Computed values

formula	case	theory	remark	result
anion dissociation (CHBrI2⁻ → CHBrI + I⁻, gas phase)	-	ωB97M-V//ωB97X-D3(BJ)	not checked against measurements	energy change on dissociation at 0 K 0.35 eV
uncharged aqueous species [InF2(OH)(H2O)3]	octahedral, singlet	B3LYP-D4/C-PCM with 12 explicit outer waters	-	mean In–F bond distance 2.107 Å; ⟨r(In–OOH)⟩ 2.104 Å; average indium–water bond length 2.249 Å; number of hydrogen bonds accepted from the solute by outer-shell water molecules 7; number of hydrogen bonds accepted from outer-sphere water molecules 6
the reaction Sc(acac)2* → Sc(acac)* + acac* on Al/Sc-terminated Al3Sc(111)	acac: acetylacetonate	RPBE//rev-vdW-DF2	an earlier saddle may be higher	reaction barrier measured from the adsorbed reactant 0.06 eV
additional indium atom in an amorphous SiOCN matrix containing 11% hydrogen	charge +1, Fermi level at mid-gap, mean over cells' lowest sites	PBEsol on r2SCAN geometries	not checked against measurements; the glass is a bond-switching model	insertion energy relative to bulk In 0.98 eV; solution energy relative to a free In atom -1.74 eV